Calculated properties

non-crystalline In-Ga oxide of metal composition In:Ga = 3:1, In atom (bonded to 6 O; 2.99 Å from the defect) at an O vacancy holding two H (charge 0; as two H on metals; the missing O was bonded to 3 In; nearest metals In at 1.9 Å, In at 2.1 Å, In at 2.1 Å, In at 3.7 Å and In at 3.7 Å)
functional: r2SCAN meta-GGA
remark: not checked against measurements; a learned potential made the glass; with the core hole its sign may differ
In 1s XPS binding energy shift (initial-state approximation) referenced to the mean of all In sites in the defect-free film: -0.09 eV
In 1s binding energy shift without final-state effects, relative to the same atom in the absence of the defect: 0.28 eV